First-principles data

1. reconstructed clean m-HfO2(001) surface, subsequently with O exchanged for 2 F (11.4 per nm²), recoil ejection of HfF from the surface, single trajectory, E_recoil = 20.23 eV, HfF with its bridging ligands kicked collectively along the outward normal, 2 Hf–O + 4 Hf–F + 1 F–Hf bonds to the surface, Hf depth 1.22 Å below the top atom, cell area 1.06 nm², 0 K, leaving fragment = kicked atoms + ligands still attached − any lost: r2SCAN molecular dynamics (remark: may be off, as the trajectory didn't conserve energy well) perpendicular kinetic energy of the ejecting fragment, t = 131.63 fs 3.23 eV, perpendicular kinetic energy of the ejecting fragment, t = 159.53 fs 2.56 eV, perpendicular kinetic energy of the ejecting fragment, t = 192.32 fs 2.17 eV, perpendicular kinetic energy of the ejecting fragment, t = 231.48 fs 1.48 eV, perpendicular kinetic energy of the ejecting fragment, t = 271.25 fs 1.36 eV, perpendicular kinetic energy of the ejecting fragment, t = 310.25 fs 1.79 eV